First-principles data

Ba3Pd7Ge4 (C2/m); r²SCAN; minimum Pd–Ge interatomic distance: 2.44 Å; minimum Ba–Pd interatomic distance: 3.23 Å; minimum Ba–Ge interatomic distance: 3.31 Å
Ti6CuGa5 (Cmmm); r²SCAN; net magnetic moment μ: 0.1 Bohr magnetons per atom